HSE06 hybrid DFT run on hexagonal GaN, pair made of a Ge-on-Ga substitution and a Li-on-Ga substitution, charge 0, spin 1/2, about Cs symmetry, nucleus: Li with 3 N at 1.95 to 2.01 Å, part of the defect, 2.43 Å from the atom with the most spin finished: smallest-magnitude principal value of the ⁷Li hyperfine tensor = -0.33 MHz, A(⁷Li) principal value (middle in magnitude) = -8.11 MHz, largest-magnitude principal component of the ⁷Li HFC tensor = -8.30 MHz